Simulation summary

DFT (PBEsol) gives ordered Sc₀.₆In₀.₄N in R3̄m, no. 166 (-2% uniaxial strain along [0001]) a m_h* (harmonic average over directions) of 0.394 m₀, an energy relative to the unstrained structure of 5.251 meV per atom and a tension-positive uniaxial stress of -6.893 GPa.
DFT (PBEsol) gives a sheet of SnGeBi4Te8 (+3.6% biaxial strain in its plane) (remark: doubtful) a m_h* (harmonic average over directions) of 0.692 m₀.
r2SCAN meta-GGA gives FeGa₃ in P4₂/mnm, no. 136 (+1% biaxial strain in the (001) plane) a m_h* (harmonic average over directions) of 1.302 m₀, an energy relative to the unstrained structure of 2.000 meV per atom and a half-trace of the in-plane stress tensor (compression negative) of 2.016 GPa.
r2SCAN meta-GGA predicts that Lu4Ti3O12 in R-3 (-1% biaxial strain in the (0001) plane) (remark: doubtful) has a m_h* (harmonic average over directions) of 1.018 m₀.
DFT (PBEsol) predicts that Ba₃VMnO₈ in R3m, no. 160 has a m_h* (harmonic average over directions) of 3.734 m₀ and a maximum spin magnetic moment on a single atom of 1.575 μB.
rSCAN predicts that SiGe in P3m1 (+1.5% shear strain between [1-100] and [0001]) has a m_h* (harmonic average over directions) of 0.163 m₀.
r2SCAN meta-GGA gives ordered Sc₀.₆Ga₀.₄N in C2/m, no. 12 a m_h* (harmonic average over directions) of 0.478 m₀.
DFT (PBEsol) predicts that Ba₃HfSnO₇ in I4mm, no. 107 (remark: doubtful) has a m_h* (harmonic average over directions) of 1.387 m₀.
DFT (PBEsol) predicts that In6AsPO8 in P23 (remark: doubtful: the gap is so narrow that the bands may be inverted) has a m_h* (harmonic average over directions) of 0.208 m₀.
GLLB-SC gives Ba₃ZrTi₂O₉ in Pmm2, no. 25 (at 4 GPa) (remark: doubtful) a m_h* (harmonic average over directions) of 1.484 m₀.
PBE+D3(BJ) gives SnSeS in P3m1 a m_h* (harmonic average over directions) of 0.762 m₀.
r²SCAN+D4 predicts that RbKCa₂F₆ in Fm3̄m, no. 225 (+3% uniaxial strain along [001], other dimensions held) (remark: doubtful) has a m_h* (harmonic average over directions) of 3.791 m₀.